Calculated properties

1. cubic gallium(III) arsenide, pair made of a gallium-on-arsenic antisite defect and a sulfur-on-arsenic substitution (Ga_As–S_As), charge +1, spin 1, about Cs symmetry, nucleus: As with 4 Ga at 2.45 to 2.47 Å, 4.02 Å from the atom with the most spin, mean of 2 alike: r2SCAN on HSE06 geometries (remark: the ground state is unsure) ⁷⁵As nuclear quadrupole coupling constant 15.7 MHz, N↑ − N↓ in the atom's Voronoi cell 0.065 electrons